DFT results

At the transition-state theory on HSE06-D3(BJ)//r2SCAN+rVV10 level, the reaction Mo(CO)6 → MoC6O6(CH3)* (in which the surface's Si-C bond parts, with what it took from the surface in brackets) on noncrystalline SiO2 with a surface Si-CH3 concentration of 4.1 per nm² (10 Pa gas pressure, 1.45 nm² cell) (remark: r2SCAN+rVV10 missed its lab check on sticking probabilities; may include the release of crowding strain; one patch of a glass that a learned potential made; the slab may have a lower form; with estimated vibrations) shows a log10 of the site-normalized net reaction rate in s⁻¹ at 150 °C, with competing channels neglected of -35.3, a log10 of the site-normalized net reaction rate in s⁻¹ at 250 °C, with competing channels neglected of -28.4, a log10 of the site-normalized net reaction rate in s⁻¹ at 350 °C, with competing channels neglected of -23.7 and a log10 of the site-normalized net reaction rate in s⁻¹ at 450 °C, with competing channels neglected of -20.2.